Calculated properties

Within RPBE, C11b WSi2 with As substituted on Si sites at the (114)[1-10] symmetric tilt grain boundary (one segregated atom for every 0.82 nm² of boundary) (remark: not checked against measurements) is found to have a Rice-Wang change in the work of separation per solute atom (negative if embrittling) (solute left where the cleavage finds it) of -0.29 eV.